Simulation summary

Crystal, Space group, Functional, Result
Pt2MgBaO6, "Amm2, #38", DFT-r2SCAN, lowest optical phonon at the zone centre (negative if imaginary) 82.06 cm⁻¹; mean electronic relative permittivity 7.132; long-wavelength refractive index (mean over directions) 2.671
Al3PdSc2, "R-3m, #166", HSE12s, volume 18 Å³/atom